When tetragonal Cu2AgZn3 [P4/mmm] is calculated with DFT (r2SCAN), the mean Bader basin volume (Cu) is 12.8 Å³, the mean Bader basin volume (Ag) is 17.4 Å³ and the mean Bader basin volume (Zn) is 12.6 Å³.
We ran DFT (r2SCAN) on hexagonal Ti6AlSn [P-6m2] and found that its mean Bader basin volume (Ti) is 14.7 Å³, its mean Bader basin volume (Al) is 22.1 Å³ and its mean Bader basin volume (Sn) is 27.8 Å³.
When monoclinic Ba2CaF8 [Cm] is calculated with DFT (r2SCAN), the mean Bader basin volume (Ba) is 22.5 Å³, the mean Bader basin volume (Ca) is 12.0 Å³ and the mean Bader basin volume (F) is 13.8 Å³.
When tetragonal LaAg3Zn [I4mm] is calculated with DFT (r2SCAN), the mean Bader basin volume (La) is 24.0 Å³, the mean Bader basin volume (Ag) is 22.2 Å³ and the mean Bader basin volume (Zn) is 17.1 Å³.